Computed values

We ran PET-OMAD-S (machine-learned potential) on Zr2O [No. 164] and found that its elastic modulus C44 is 82.64 GPa, its Poisson's ratio (Voigt–Reuss–Hill average) is 0.284, its isotropic aggregate VP is 6.154 km s⁻¹, its transverse sound velocity vt of the polycrystalline aggregate is 3.377 km s⁻¹ and its Debye temperature derived from elastic moduli is 449.0 K.

We ran PBEsol on Fe9Al2Ga [No. 15] and found that its volume is 11.4 Å³/atom.

We ran HSE06 on cubic SrNiO3 (remark: doubtful) and found that its net magnetization is 0.00 μ_B/atom.

When TaW7 [No. 123] (+1% equibiaxial strain in (100)) is calculated with EAM (force field), the volume is 16.2 Å³/atom.